Simulation summary

Crystal  System  Method  Remark  Reaction threshold energy from thermochemistry at 0 K [eV]
dissociative ionization of gaseous SbFCl2 into SbFCl + Cl⁺ + 2 e⁻ by electron impact  -  ωB97M-V//ωB97X-D3(BJ)  not checked against measurements  16.45
the gas-phase dissociative electron attachment e⁻ + SnHBr → SnBr⁻ + H  -  ωB97M-V//ωB97X-D3(BJ)  not checked against measurements  1.12
dissociative electron attachment to gas-phase TiF(OH)3 yielding Ti(OH)3⁻ + F  -  B2GP-PLYP-D3(BJ)//ωB97X-D3(BJ)  not checked against measurements  5.62
dissociative ionization of gaseous CBr3I into CBr2I + Br⁺ + 2 e⁻ by electron impact  -  CCSD(T)//ωB97X-D3(BJ)  -  13.90
gas-phase formation of the bare Si⁺ ion via e⁻ + Si(OSiH3) → Si⁺ + SiH3O + 2e⁻  -  B2GP-PLYP-D3(BJ)//ωB97X-D3(BJ)  not checked against measurements  13.26
gas-phase dissociative electron attachment e⁻ + InMe2(NC4H8) → InMe2 + NC4H8⁻  ligand: pyrrolidino  r2SCAN-D4//ωB97X-D3(BJ)  not checked against measurements  1.91
gas-phase dissociative ionization e⁻ + Mo(EtCp) → Mo + EtCp⁺ + 2 e⁻  -  PBE0-D3(BJ)//ωB97X-D3(BJ)  not checked against measurements; a ground state's spin is unsure  9.92
the gas-phase dissociative ionization e⁻ + CF3SH → CF3S⁺ (rearranged) + H + 2 e⁻  parent molecule: trifluoromethanethiol  B2GP-PLYP-D3(BJ)//ωB97X-D3(BJ)  not checked against measurements  13.16